First-principles data

## MnRh [Cmmm]
DFT (r2SCAN) results
DOS(EF): 0.69 per eV per atom

## CrCuAl2 [P4/mmm]
DFT (r2SCAN) results
DOS(EF): 0.27 per eV per atom